Formula & Functional & Remark & Result \\
\hline
step from cyclo[C(CHCH₂)CHCHCHCHCH]* and O* (initial state) to cyclo[C(CHCH)CHCHCHCHCH]* and OH* (final state) on the Ru(0001) facet & harmonic transition-state theory on RPBE//rev-vdW-DF2 & - & log₁₀(k1/s⁻¹), forward step, per site with θ = 1 for each adsorbed reactant, T = 200 °C -1.8; log₁₀(k1/s⁻¹), forward step, per site with θ = 1 for each adsorbed reactant, T = 300 °C 0.8; log₁₀(k1/s⁻¹), forward step, per site with θ = 1 for each adsorbed reactant, T = 400 °C 2.6; log10 of the backward rate constant in site⁻¹ s⁻¹ at 300 °C and unit coverages 4.5 \\
conversion of surface-bound Al(CH₃)₂ and MoO₂F₂ into surface-bound Al(CH₃)₂F and MoO₂F on Mo(110) & harmonic transition-state theory on r2SCAN+rVV10//rev-vdW-DF2 & the same calculation in rev-vdW-DF2 missed its lab check on barriers; only an estimate, as no saddle converged & log₁₀(k1/s⁻¹), forward step, per site with θ = 1 for each adsorbed reactant, T = 200 °C 8.9; log₁₀(k1/s⁻¹), forward step, per site with θ = 1 for each adsorbed reactant, T = 300 °C 9.5; log₁₀(k1/s⁻¹), forward step, per site with θ = 1 for each adsorbed reactant, T = 400 °C 9.9 \\